TaWS₄ (space group Cm), ultrathin sheet, layer count 2 by r2SCAN+rVV10 (remark: doubtful) => electron work function 5.76 eV
HfNbC₂(11-20) slab (space group R-3m), 9.7 Å thick film by rev-vdW-DF2 => electron work function 3.94 eV
Ti₄SiPd(11-20) slab (space group P-6m2), 4.5 Å thick film by PW91 => electron work function 3.54 eV
FeNi(11-20) slab (space group P-6m2), 5.0 Å thick film by vdW-DF-C09 => electron work function 4.07 eV
AgAl₆(100) slab (space group C2/m), 4.3 Å thick film by PBE => electron work function 4.40 eV
Ti₂NbAl₃(10-10) slab (space group P-3m1), 3.9 Å thick film by PBEsol => electron work function 4.12 eV
KMo₃S₃(0001) slab (space group P6₃/m), 10.9 Å thick film by PBE => electron work function 4.37 eV
PtCoOSe(11-20) slab (space group R3m), 9.2 Å thick film by PBEsol => electron work function 5.14 eV
C49 TiSi₂(001) slab, 5.3 Å thick film by rVV10 => electron work function 4.61 eV [experimental value: TiSi2 (Fddd): work function 3.95 eV]
HfPtS₂Te₂ (space group Pm), ultrathin sheet, layer count 2 by RPBE (remark: doubtful) => electron work function 4.43 eV
lautite (CuAsS) (space group Pnma), (100) surface, 22.5 Å film by LDA => electron work function 4.52 eV
NbW2S3Se3, neutral W vacancy (site 2 of 2) in a sheet, 27-atom cell by optB88-vdW => electron work function 5.76 eV
hexagonal Na3Sb (space group P63/mmc), (10-10) surface, 13.9 Å film by r2SCAN => electron work function 3.25 eV
SnO₂, thin (100)-oriented layer, approximately 12 Å thick, with Se on the outermost O sites by HSE06 (remark: doubtful: this k-mesh is coarse for a metal) => electron work function 4.85 eV
CoAg(10-10) slab (space group R-3m), 5.4 Å thick film by BLYP => electron work function 4.03 eV
In₃PAsSb(100) slab (space group Imm2), 6.5 Å thick film by LDA (remark: doubtful) => electron work function 4.85 eV
Ag₂CuSn(100) slab (space group Pmn2₁), 9.2 Å thick film by PBE => electron work function 4.38 eV
ZrPtGe₂(010) slab (space group Pmn2₁), 18.6 Å thick film by r2SCAN+SOC => electron work function 3.79 eV
layered LiCoO₂(11-20) slab (space group R-3m), 8.4 Å thick film by PBEsol => electron work function 4.37 eV [experimental value: LiCoO2 (R-3m): work function 4.36 eV (p-type)]
TaNb(010) slab (space group Cmmm), 13.9 Å thick film by PBEsol => electron work function 4.71 eV
NiAs-type CrTe(11-20) slab, 6.1 Å thick film by r2SCAN => electron work function 4.29 eV
MnP-type NiSi (space group Pnma), (100) surface, 10.2 Å film by PBE => electron work function 4.65 eV [experimental value: NiSi (Pnma): work function 4.82 eV]
TaW₂C₃(11-20) slab (space group P-6m2), 4.4 Å thick film by r2SCAN => electron work function 4.38 eV
NbRu₂Al(110) slab (space group P4/mmm), 8.8 Å thick film by PBEsol => electron work function 4.45 eV